First-principles data

compound	system	method	remark	ferroelectric switching energy barrier [meV per formula unit]
Y-doped wurtzite Al0.83Sc0.17N with Y on 12.5% of cation sites	zero stress, single Al34Sc8Y6N48 SQS, lowest-energy unconstrained switching path found, 48 f.u. reversed	HSE06 on r2SCAN+rVV10 geometries	not checked against measurements	41.8
polar orthorhombic (Pca21) ZrO2 with Y on 6.25% of the cation sites, Ga on 6.25% of the cation sites and compensating vacancies on 3.12% of the O sites	stress-free, one quasi-random Zr28Y2Ga2O62 cell, lowest unconstrained path found for polarization reversal in 32 formula units	PBEsol	not checked against measurements	57.1
orthorhombic Pca2_1 HfO2 with La and Gd on 3.12% and 3.12% of the cation sites and compensating V_O on 1.56% of the O sites	zero stress, single Hf30LaGdO63 SQS, lowest-energy unconstrained switching path found, 32 f.u. reversed	LDA	not checked against measurements	44.7
wurtzite Ga0.75Sc0.25N with Al on 25% of the cation sites	stress-free, one quasi-random Ga24Sc12Al12N48 cell, uniform polarization reversal through the layered hexagonal structure	HSE06 on r2SCAN+rVV10 geometries	not checked against measurements	228.3